First-principles data

1. gas-phase dissociative electron attachment e⁻ + AsH2(hmds) → AsH(hmds) + H⁻, hmds: bis(trimethylsilyl)amido: ωB97M-V//ωB97X-D3(BJ) (remark: not checked against measurements) thermodynamic energy threshold E_thr at 0 K 2.07 eV
2. fragmentation of an isolated Cr(CO)5(PF3) molecule into Cr(CO)5⁻ and PF3 upon electron attachment: PBE0-D3(BJ)//ωB97X-D3(BJ) (remark: not checked against measurements) thermodynamic energy threshold E_thr at 0 K -0.42 eV